We ran transition-state theory on HSE06-D3(BJ)//r2SCAN+rVV10 on H2O adsorbed on a full inhibitor layer of pyrrole (bound by pyrrole + OH* → C4H4N* + H2O; 3.3 per nm²) on a-HfO₂ with a surface OH coverage of 6.7 per nm² (1.19 nm² periodic slab, gas held at 10 Pa) (remark: r2SCAN+rVV10 missed its lab check on layers' densities and losses; one patch of a glass that a learned potential made) and found that its log10(equilibrium coverage) of the molecularly adsorbed species at 250 °C, as a fraction of sites and with reactions neglected is -3.2.
When the reaction Hf(N(CH3)2)3(NH2)* → Hf(N(CH3)2)2(NH2)* + N(CH3)2* on Hf/N-terminated HfN(100) is calculated with harmonic transition-state theory on RPBE//rev-vdW-DF2, the base-10 logarithm of the forward reaction rate constant in s⁻¹ at 200 °C is 2.5, the base-10 logarithm of the forward reaction rate constant in s⁻¹ at 300 °C is 4.4 and the base-10 logarithm of the forward reaction rate constant in s⁻¹ at 400 °C is 5.8.
When wurtzite AlN with Y on 25% of the cation sites, with the dopants confined to every second basal plane (stress-free, Al36Y12N48 cell) is calculated with hybrid DFT (HSE06), the v_L along c at constant D is 8.73 km s⁻¹.
We ran B3LYP-D4/C-PCM on the first transition state in the aqueous cleavage of the Si-Si bond of SiF-Si at a corner of a ten-atom cage cut from silicon and capped with H, as on a (111) face (a cluster model of silicon) by F⁻ (3 further explicit waters, etchant at 1 mol/L, associative path; at this point: Si-F forms) and found that its Si-Si bond distance (bond to the leaving group) is 2.347 angstrom, its magnitude of the imaginary frequency ν‡ is 101 cm⁻¹, its forming Si–F bond distance is 2.222 angstrom and its angle between the incoming and leaving groups at the reaction center is 84 °.
When the Zr–vacancy complex (Zr_Si–V_O) in low quartz (SiO₂) (charge -1, spin 1/2, about C1 symmetry, nucleus: O with 2 Si at 1.59 to 1.68 Å, 3.81 Å from the atom with the most spin) is calculated with hybrid DFT (HSE06), the oxygen-17 hyperfine interaction tensor eigenvalue closest to zero is -14.2 MHz, the ¹⁷O A-tensor eigenvalue of intermediate magnitude is -14.9 MHz, the principal component of A(¹⁷O) with the largest absolute value is -19.4 MHz and the A_iso^core(¹⁷O) is 0.70 MHz.
When the reaction MoO2Cl2 → MoO2Cl* + Cl* (dissociative adsorption) on adsorbate-free Ni(111) (A = 0.83 nm² per surface cell) is calculated with RPBE//r2SCAN+rVV10 (remark: not checked against measurements), the reaction energy from separated reactants to product is -0.36 eV and the reaction energy at the most stable site found, from separated reactants to product is -0.78 eV.
We ran rev-vdW-DF2 on a single B dopant replacing a host atom 4.6 Å under the Nb(110) surface and found that its height of B relative to the top atomic plane of the clean surface is -4.43 angstrom, its displacement Δr of B from its nominal lattice site is 0.15 angstrom, its minimum B–Nb interatomic distance is 2.60 angstrom, its Bader net atomic charge Q(B) is -1.09 e and its largest atomic displacement in the host lattice is 0.15 angstrom.
We ran LAK on r2SCAN geometries on a Zn atom (bonded to 4 O; 3.57 Å from the defect) at an O vacancy holding two H (charge +2; as one H on metal and a hydroxyl; the missing O was bonded to 2 Ga and 1 Zn; nearest metals Ga at 1.7 Å, Ga at 2.1 Å, Zn at 2.2 Å, Zn at 3.3 Å and Zn at 3.5 Å) in a-GaZnO (Ga:Zn = 1:1) (remark: such values missed their lab check; a learned potential made the glass) and found that its ⁶⁷Zn NMR quadrupolar coupling parameter C_Q is -25.5 MHz.
We ran HSE06-D3(BJ)//r2SCAN+rVV10 on the reaction P (adatom) + Ge (top layer) → P (top layer) + Ge (adatom) (incorporation of an adatom) on clean Ge(001)-2×1 (2.56 nm² cell) (remark: not checked against measurements) and found that its ΔE of incorporation (negative = energetically favorable) is -0.25 eV.
When an O atom (bonded to 1 Ti at 2.02 Å and 2 Hf at 2.02 to 2.09 Å; 2.7 Å from the defect's centre; 2.0 Å into the monoclinic HfO2(010) from the electrode's outer plane) at C on O's site (2.2 Å into the monoclinic HfO2(010) from the electrode's outer plane) in a stack of TiN(001)/m-HfO₂(010)/TiN(001) stack is calculated with PBEsol ΔSCF on r2SCAN geometries (remark: atoms' shifts narrowly missed their lab check; one small model of the interface; the stack has a lower, rebuilt form; includes a wider rearrangement of the stack; the shift's zero is unsure by a few tenths of an eV), the O 1s core-level shift relative to the mean binding energy 3 to 5.5 Å from the metal in defect-free monoclinic HfO₂(010) is -0.87 eV, the initial-state binding-energy shift ΔE_init of O 1s w.r.t. the site average in pristine m-HfO₂(010) at a distance of 3 to 5.5 Å from the metal is -0.43 eV and the total minus initial-state O 1s binding-energy shift, both referenced to the average 3–5.5 Å from the metal in monoclinic HfO₂(010) without the defect is -0.44 eV.
When an In atom (bonded to 5 O; 3.65 Å from the defect) at interstitial H (charge +1; as a hydroxyl; nearest metals Ga at 2.6 Å, In at 2.8 Å, Ga at 2.9 Å, Zn at 3.0 Å and Zn at 3.4 Å) in amorphous InGaZnO4 of low density (4.75 g/cm³) is calculated with DFT (r2SCAN) (remark: such values missed their lab check, which had only other elements; a learned potential made the glass; the sign means little, as η is near 1), the ¹¹⁵In nuclear quadrupole coupling constant (C_Q) is 268 MHz and the η_Q is 0.95.
When an O vacancy near the interface of Al2O3 on Si(001) (6.7 Å into the amorphous Al2O3 from interface 1, the upper (001) face of Si against Al2O3, at a site bonded to 3 Al) is calculated with DFT (r2SCAN) (remark: one site in one model; includes a wider rearrangement of the stack; not converged with the cell's size; a lower structure may be missing; the same calculation in HSE06 missed its lab check), the effective U for charge state +1 is 0.08 eV.
We ran RPBE//r2SCAN+rVV10 on the etch step (*Ge)2(*SiH)GeH + CH3(g) → (*Ge)2(*SiH)Ge• + CH4(g) (CH3• taking H) on Si₀.₅Ge₀.₅(100)-2×1 capped with one H per dimer atom (surface area of 1.22 nm² per cell) (remark: not checked against measurements; one random arrangement of the alloy) and found that its energy of adsorption before the reaction step (negative if bound) is 0.03 eV, its reaction energy ΔE = E(separated products) − E(separated reactants) is -1.68 eV, its ΔE from separated reactants to adsorbed products, prior to desorption is -1.56 eV and its ΔE_des of the gaseous product is -0.12 eV.
We ran ωB97M-V//ωB97X-D3(BJ) on the unimolecular decomposition SbI₂⁻ → I⁻ + SbI in vacuum (remark: not checked against measurements; a ground state's spin is unsure) and found that its dissociation energy D_0 is 1.14 eV.
We ran B2GP-PLYP-D3(BJ)//ωB97X-D3(BJ) on gaseous CH2NHMe (name: methylaminomethyl radical) (remark: not checked against measurements; more diffuse functions might bind the anion more; the ion is at best metastable) and found that its vertical detachment energy (VDE) of the anion is 0.01 eV.
When the (3 3 10)[1-10] symmetric tilt grain boundary in C11b WSi2 is calculated with DFT (r2SCAN) (remark: not checked against measurements), the W_sep is 3.50 J/m².